Simulation summary

Q: What does optB88-vdW give for In2Ti2O7 [C2/m, #12] ((001)-plane biaxial strain: -1%)?
A: The E_strained − E_unstrained is 1.661 meV atom⁻¹ and the mean in-plane stress (negative in compression) is -1.909 GPa.

Q: What does HISS give for Ta5Fe [Cmmm, #65] (remark: without LO-TO splitting)?
A: The highest-frequency Γ mode without LO–TO splitting is 236 cm^-1.

Task: estimate the PBEsol result for Rb2Sb2STe2Se [P1] (remark: doubtful).
Answer: mean high-frequency relative permittivity 7.702 and directionally averaged long-wavelength refractive index 2.775

Q: What does PBEsol give for BaSr2H3O3Br3 [R3]?
A: The electron band mass is 0.33 m0.

Q: What does r2SCAN+D3(BJ) give for Cu2SnGaP4 [I-4, #82] (fixed Cu2SnSiP4 cell)?
A: The electronic density of states near the Fermi level (within about 0.2 eV) is 0.441 states/eV per atom.

Task: estimate the PET-OMat-S (machine-learned potential) result for CaCoMnGe2 [I-4m2, #119] (remark: without LO-TO splitting).
Answer: highest-frequency Γ mode without LO–TO splitting 279 cm^-1

Q: What does HSE06 give for Ba2LaRuO6 [P-1, #2] ((100)-plane biaxial strain: +1%) (remark: not the ground state; without LO-TO splitting)?
A: The highest-frequency Γ mode without LO–TO splitting is 750 cm^-1.

Q: What does HSE06 give for Y3Ru2In [P4/mmm] (+2% biaxial strain in the (110) plane, other dimensions held) (remark: without LO-TO splitting)?
A: The highest-frequency Γ mode without LO–TO splitting is 210 cm^-1.

Q: What does r²SCAN give for Cd3HgF8 [Pm, #6]?
A: The mean bond length at the Hg site for 7-fold coordination is 2.376 Å and the mean bond length at the Cd site for 7-fold coordination is 2.320 Å.

Task: estimate the PET-OMat-S (machine-learned potential) result for In2Ga4As3Sb3 [P3m1, #156].
Answer: shear modulus (VRH average) 27.56 GPa, E_Hill 69.20 GPa, elastic tensor component C11 89.00 GPa, elastic tensor component C12 29.30 GPa, elastic tensor component C13 22.74 GPa and elastic tensor component C33 96.99 GPa

Task: estimate the r2SCAN+D4 result for TlGaO2Cl2 [C2/c, #15].
Answer: volume per atom 18.7 Å3/atom

Q: What does PBEsol give for Sr2ZnGa3 [Cm, #8]?
A: The volume per atom is 22.6 Å3/atom.